1. initially bare Al(100), after adsorbing 9.4 Br per nm², 1.27 nm² cell: r2SCAN+rVV10 (remark: a rebuilt layer, which a real surface needn't reach; from a provisional projection) mean ICOHP for Br-Al pairs where the added Br binds to 1 Al -6.65 eV, ICOBI-derived mean bond order of Br–Al bonds formed by added Br having 1 Al in the first coordination shell 0.95